First-principles data

At the DFT-PBE level, MgPbO$_{2}$ in Amm2 shows a calculated minimum direct band gap of 1.247 eV.
At the PBE0@PBE level, In2GaAlN4 in I-4 (+1.5% biaxial strain in the (001) plane) shows a calculated minimum direct band gap of 2.507 eV.
According to RPBE+U, wurtzite ZnS in P63mc has a calculated minimum direct band gap of 2.731 eV. In the lab, ZnS (P63mc) shows a band gap of 3.91 eV (2H, 2 K, gap at Gamma).
At the GFN1-xTB (tight binding) level, TiMoS2Se2 in P3m1 (+3% biaxial strain in the (0001) plane) (remark: doubtful: it relaxed to a cell whose proportions differ from the given one's by over 8%) shows a calculated minimum direct band gap of 0.478 eV.
At the DFT-PBEsol level, Ga$_{4}$AlP$_{5}$ in I$\bar{4}$ shows a calculated minimum direct band gap of 1.859 eV.
At the DFT (LDA) level, zinc silicon nitride in R$\bar{3}$m (biaxial ε$_{∥}$ = -3%, (0001) plane) shows a calculated minimum direct band gap of 2.915 eV.
According to DFT-HSE06, rutile titanium dioxide in P4$_{2}$/mnm has a calculated minimum direct band gap of 3.375 eV. Experimentally, it has a smallest direct gap of 3.2 eV (rutile).
At the DFT-HSE06 level, 24R-silicon carbide in R3m shows a calculated minimum direct band gap of 3.837 eV. Experiment gives SiC (3C, F-43m) a smallest direct gap of 6.0 eV (298 K).